Simulation summary

| crystal | space group | method | remark | result |
|---|---|---|---|---|
| Zn3In3AsP2Te3 | Cm | PBEsol | - | hole conductivity effective mass (directional harmonic mean) 0.188 m₀; GH 26.25 GPa; aggregate Young's modulus Y (VRH) 68.08 GPa; frequency of the highest optical mode at Γ in the computed cell 324.0 cm^-1; enthalpy of mixing ΔH_mix from the R3m end members ZnInAsTe and ZnInPTe -0.004 meV per atom; isotropic Poisson ratio (VRH) 0.297 |
| CdZn3O4 | Amm2 | TM | doubtful: the cell isn't fully relaxed | hole conductivity effective mass (directional harmonic mean) 0.169 m₀ |
| CdO₆SeSn | P312, No. 149 | LDA+U | - | hole conductivity effective mass (directional harmonic mean) 1.237 m₀; GH 53.82 GPa; aggregate Young's modulus Y (VRH) 143.1 GPa; elastic tensor component C11 292.9 GPa; elastic tensor component C12 155.1 GPa |
| CaMg5P4 | P-3m1 | mBEEF | - | hole conductivity effective mass (directional harmonic mean) 0.407 m₀ |
| Li2SiSeS2 | Cc | LDA | doubtful | hole conductivity effective mass (directional harmonic mean) 1.429 m₀ |
| CuAlSTe | I212121 | PBEsol+D3 | - | hole conductivity effective mass (directional harmonic mean) 0.358 m₀ |
| AgBiBr₆Na₂ | R3, No. 146 | PBEsol | - | hole conductivity effective mass (directional harmonic mean) 0.715 m₀; GH 6.56 GPa; aggregate Young's modulus Y (VRH) 18.08 GPa; elastic tensor component C11 32.74 GPa; elastic tensor component C12 20.32 GPa |
| NaIrS2 | R-3m | PBEsol | - | hole conductivity effective mass (directional harmonic mean) 0.921 m₀ |
| RbCa2BO3Br2 | R32 | PBEsol | doubtful | hole conductivity effective mass (directional harmonic mean) 7.459 m₀ |
| AuBiCsRb | Ama2, No. 40 | mBEEF | doubtful | hole conductivity effective mass (directional harmonic mean) 1.451 m₀ |
| LaLiRhSb | F4̄3m, No. 216 | mBEEF | - | hole conductivity effective mass (directional harmonic mean) 0.309 m₀ |
| AsIn₅P₄ | I4̄m2, No. 119 | PBEsol | - | hole conductivity effective mass (directional harmonic mean) 0.076 m₀; GH 31.05 GPa; aggregate Young's modulus Y (VRH) 80.22 GPa; elastic tensor component C11 112.7 GPa; elastic tensor component C12 29.22 GPa |